Computed values

- triclinic silicon(IV) oxide (SiO2) (P1, no. 1): HSE06 maximum distance from Si to its first-shell neighbors 1.635 angstrom